PET-OMat-S (machine-learned potential) predicts that Ir3Ge2 (space group #164) has an elastic constant C44 of 89.12 GPa, a highest zone-centre vibration of the computed cell of 249.7 cm⁻¹, a Poisson's ratio (Hill average) of 0.352, a longitudinal speed of sound in a polycrystal of 4.393 km/s, a transverse speed of sound in a polycrystal of 2.099 km/s and an elastic Debye temperature of 280.6 K.

PET-MAD-S 1.6 (machine-learned potential) predicts that BSi2As (space group #122) has an elastic constant C44 of 96.38 GPa, a Poisson's ratio (Hill average) of 0.211, a Vickers hardness (empirical estimate) of 11.53 GPa, a longitudinal speed of sound in a polycrystal of 7.579 km/s, a transverse speed of sound in a polycrystal of 4.588 km/s and an elastic Debye temperature of 596.2 K.